According to r2SCAN, the (11$\bar{2}$0) GeSi$_{4}$C surface (space group P3m1) (5.4 Å thick layer) has a workfunction of 4.75 eV.